Q: What does DFT-HSE06 give for ordered Mg₀.₂Zn₀.₈O [Pna2₁]?
A: The volume per atom is 11.9 Å³/atom.

Task: estimate the r2SCAN+rVV10 result for the neutral point defect v_Hg in Hf₆AgHg [Pm3̄] (Hg-rich).
Answer: defect formation enthalpy ΔHf 3.82 eV

Task: estimate the DFT-r2SCAN result for Bi₄O₉ [R3̄m] (remark: with most of the surface rearranged).
Answer: percentage of total facet area from the dominant form in the equilibrium morphology 63 %, Wulff shape flatness 1.58, elongation of the Wulff shape 1 and equilibrium morphology sphericity 0.88

Task: estimate the DFT-r2SCAN result for Zn2Ga7As9 [Imm2].
Answer: net magnetization 0.00 Bohr magnetons per atom

Q: What does DFT-r2SCAN give for HgGeSiO5 [C2/c]?
A: The ion-clamped dielectric constant (r²SCAN) is 3.87.

Task: estimate the DFT-r2SCAN result for TaWGaB2 [Pmmn].
Answer: net magnetization 0.00 Bohr magnetons per atom

Task: estimate the DFT-HSE06 result for MgBeF₄ [I4̄].
Answer: calculated smallest direct gap 9.00 eV, mass density 1.51 g/cm³ and decomposition energy ΔEd (compound minus competing phases) 62 meV atom⁻¹

Q: What does DFT-r2SCAN give for the (110) surface of Bi₂O₃ (bismuth oxide) [P4̄2₁c]?
A: The E_surf is 0.40 J/m².

Q: What does r2SCAN+rVV10 give for Sc₂S₃ (scandium(III) sulfide) [P2₁/m]?
A: The bulk modulus B0 is 46 GPa.

Q: What does DFT-r2SCAN give for the (001) surface of Ba₃HfNb₄O₁₅ [P4bm]?
A: The E_surf is 0.84 J/m².

Task: estimate the r2SCAN+rVV10 result for NaAl₂TaN₄ [R3̄m].
Answer: volume per atom 11.3 Å³/atom

Q: What does DFT-r2SCAN give for Cr₂GeO₆ [P4₂/mnm]?
A: The shear modulus G is 130 GPa and the modulus of elasticity is 335 GPa.

Q: What does r2SCAN+rVV10 give for Na₂SrTh₂Mg₄P₄N₂S [I4/mmm]?
A: The mass density is 4.40 g/cm³ and the cohesive energy is 4.51 eV atom⁻¹.

Q: What does r2SCAN+U+rVV10 give for Fe₂Cr₃O₁₂ [C2/c]?
A: The net magnetization is 0.00 Bohr magnetons per atom.

Task: estimate the r2SCAN+U result for Mg3CdV4F16 [Imm2].
Answer: mass density 3.92 g/cm³ and decomposition energy ΔEd (compound minus competing phases) 21 meV atom⁻¹

Task: estimate the DFT-r2SCAN result for La₃Bi₅O₁₂ [C2/m].
Answer: bulk modulus B0 64 GPa

Task: estimate the DFT-r2SCAN result for V5Cr2Hg2 [I4/mmm].
Answer: E_f 0.12 eV atom⁻¹

Task: estimate the DFT-r2SCAN result for the (310) surface of Sm4Re3Al5 [C2221].
Answer: E_surf 1.48 J/m²

Q: What does DFT-r2SCAN give for BiAsO₃ [P2₁/c]?
A: The calculated band-gap energy is 3.40 eV.

Q: What does r2SCAN+rVV10 give for KNd₁₂Co₁₂Si₁₂ [Cmmm]?
A: The shear modulus G is 23 GPa and the modulus of elasticity is 56 GPa.

Task: estimate the r2SCAN+U with 0.5 eV on Mn result for the (001) surface of HgMn₆O₁₃ [P1̄] (on: anion, u: Mn 0.5).
Answer: H adsorption energy at an anion site -0.93 eV

Q: What does r2SCAN+rVV10 give for BaLa₂ZnSe₅ [Pnma]?
A: The E_f is -1.97 eV atom⁻¹.

Q: What does DFT-r2SCAN give for Mg3Ni20As6 [Fm-3m]?
A: The bulk modulus B0 is 163 GPa.

Q: What does r2SCAN, against HSE06's band edges give for the point defect Hᵢ in enargite-type copper thiophosphate?
A: The donor level below the CBM is 1.14 eV, the acceptor charge transition level referenced to the VBM is 1.10 eV, the deepest defect level measured from the nearest band edge is 1.10 eV and the formation energy of H_i⁺ at the VBM is 0.95 eV.

Task: estimate the DFT-r2SCAN result for Yb6Cu22Zn [Immm].
Answer: shear modulus G 38 GPa and modulus of elasticity 101 GPa

Task: estimate the DFT-r2SCAN result for the point defect Hᵢ in Zr₅In₇Ga₅Sn₃ [Cccm].
Answer: binding energy for single-H insertion -0.86 eV, volume change on inserting one H atom 3.8 Å³ and ΔM_tot of the cell on adding one H atom 0.00 μB

Task: estimate the DFT-r2SCAN result for RuIr₂Zn₉ [R3̄m] (remark: the magnetic order is undecided).
Answer: net magnetization 0.01 Bohr magnetons per atom

Q: What does DFT-r2SCAN give for GaMo₃Te₃ [P6₃/m]?
A: The percentage of total facet area from the dominant form in the equilibrium morphology is 96 % and the Wulff shape flatness is 1.

Task: estimate the r2SCAN+rVV10 result for CoSn₃Br₃ [P2₁/m].
Answer: mass density 6.00 g/cm³, decomposition energy ΔEd (compound minus competing phases) 261 meV atom⁻¹, cohesive energy 3.11 eV atom⁻¹ and N(EF) 0.31 per eV per atom

Task: estimate the DFT-r2SCAN result for the (100) surface of Zr₇N₈ [Fm3̄m].
Answer: H₂ adsorption energy ΔE_ads in the molecular state from r2SCAN -0.14 eV

Q: What does DFT-r2SCAN give for the (010) surface of WO₃ (tungsten trioxide) [Pnma]?
A: The E_surf is 0.07 J/m².

Q: What does DFT-r2SCAN give for BaCu₃MnN₃ [P6̄m2]?
A: The mass density is 5.96 g/cm³, the decomposition energy ΔEd (compound minus competing phases) is 306 meV atom⁻¹, the cohesive energy is 4.02 eV atom⁻¹ and the N(EF) is 0.15 per eV per atom.